Crystal & Symmetry & Case & Functional & Remark & Highest optical phonon frequency at Γ [cm^-1] \\
\hline
Lu$_{2}$GeSe & No. 166 & - & DFT (PBEsol) & without LO-TO splitting & 204 \\
Ti$_{6}$Ga$_{2}$O & No. 225 & - & SG4 & without LO-TO splitting & 517 \\
PtCuGaCd & No. 216 & - & MACE-MPA-0 (machine-learned potential) & without LO-TO splitting & 157 \\
Ag$_{2}$CdSnSe$_{3}$Te & No. 8 & - & DFT (PBEsol) & without LO-TO splitting & 217 \\
TaW$_{2}$Al$_{5}$ & No. 123 & - & DFT (PBEsol) & without LO-TO splitting & 353 \\
TiVPd$_{10}$ & No. 12 & - & PET-OMat-S (machine-learned potential) & without LO-TO splitting & 230 \\
Ti$_{2}$Nb$_{2}$C$_{3}$ & No. 166 & - & DFT (PBEsol) & without LO-TO splitting & 673 \\
AuGaO$_{2}$ & No. 194 & - & DFT (PBEsol) & without LO-TO splitting & 694 \\
HfTe$_{2}$I$_{2}$ & No. 2 & - & PET-MAD-S 1.6+D3(BJ) (machine-learned potential) & without LO-TO splitting & 229 \\
C$_{10}$H$_{8}$ClP$_{3}$ & No. 2 & - & r2SCAN+D3(BJ) & without LO-TO splitting & 3208 \\
Hf$_{2}$Al$_{2}$C$_{3}$ & No. 12 & - & MACE-MPA-0 (machine-learned potential) & without LO-TO splitting & 691 \\
BaMn$_{4}$O$_{7}$ & No. 176 & - & SevenNet-0 (machine-learned potential) & not the ground state; without LO-TO splitting & 556 \\
Mg$_{3}$PN$_{3}$ & No. 194 & - & DFT (r2SCAN) & without LO-TO splitting & 1016 \\
Ru2CoSn & F-43m & - & PET-OMat-S (machine-learned potential) & without LO-TO splitting & 197 \\
Pb$_{6}$SSe$_{4}$Te & No. 156 & - & PET-OMat-S (machine-learned potential) & without LO-TO splitting & 190 \\
Pb$_{3}$Cd$_{2}$Se$_{5}$ & No. 166 & - & SevenNet-0 (machine-learned potential) & without LO-TO splitting & 154 \\
Fe$_{7}$Pt & No. 65 & - & EAM (force field) & without LO-TO splitting & 317 \\
MgZnTiO$_{4}$ & No. 8 & - & MACE-MPA-0+D3(BJ) (machine-learned potential) & without LO-TO splitting & 707 \\
LaSb & No. 123 & - & DFT (r2SCAN) & without LO-TO splitting & 79 \\
Sc$_{6}$AlGaN$_{8}$ & No. 5 & - & PET-OMAD-S (machine-learned potential) & without LO-TO splitting & 669 \\
YAgPb & No. 194 & - & DFT (PBEsol) & without LO-TO splitting & 174 \\
Zr$_{7}$Mo & No. 123 & - & SevenNet-0 (machine-learned potential) & without LO-TO splitting & 176 \\
CaBaP$_{2}$Te$_{3}$Se$_{3}$ & No. 1 & - & PET-MAD-S 1.6+D3(BJ) (machine-learned potential) & without LO-TO splitting & 447 \\
BaNb6O16 & Amm2 & - & MACE-MPA-0 (machine-learned potential) & without LO-TO splitting & 830 \\
C$_{52}$H$_{32}$N$_{6}$ & No. 2 & under 1 GPa & r2SCAN+D3(BJ) & doubtful: the cell isn't fully relaxed; without LO-TO splitting & 3253 \\
AuZn$_{5}$Ga$_{4}$ & No. 166 & - & SevenNet-l3i5 (machine-learned potential) & without LO-TO splitting & 168 \\
Mg$_{4}$CoPd$_{2}$Ag & No. 166 & - & PET-OMat-S (machine-learned potential) & not the ground state; without LO-TO splitting & 284 \\
LiYRhSb & No. 216 & - & SevenNet-0 (machine-learned potential) & without LO-TO splitting & 325 \\
C$_{6}$H$_{22}$Br$_{4}$N$_{2}$Sn & No. 2 & under 3 GPa & rVV10 & without LO-TO splitting & 3130 \\
Ta$_{3}$Ru$_{4}$Zn & No. 166 & - & PET-OMat-S (machine-learned potential) & without LO-TO splitting & 202 \\
SrMnSeO$_{6}$ & No. 149 & - & DFT (PBEsol) & without LO-TO splitting & 698 \\
HgMg$_{7}$S$_{6}$Se$_{2}$ & No. 156 & - & PET-MAD-S 1.6 (machine-learned potential) & without LO-TO splitting & 396 \\